Simulation summary

formula  system  theory  remark  energy relative to 0.5 perovskite SrTiO3 + 0.5 perovskite CaTiO3 [meV per formula unit]
(111)-stacked superlattice of perovskite-structured SrTiO$_3$ and CaTiO$_3$  period of 2 + 2 cation planes, relaxed to zero stress  HSE06 on r²SCAN+rVV10 geometries  not checked against measurements  69.8